Computed values

Th5Sb3 (P63/mcm)
functional: r2SCAN meta-GGA
unit cell dimension a: 9.407 Å
cell length c: 6.433 Å
theoretical density: 10.28 g cm⁻³
average nearest-neighbor distance ⟨dNN⟩: 3.193 Å
shortest center-to-vertex distance in the Th coordination polyhedron: 3.185 Å
d_max from Th to its first coordination shell: 3.406 Å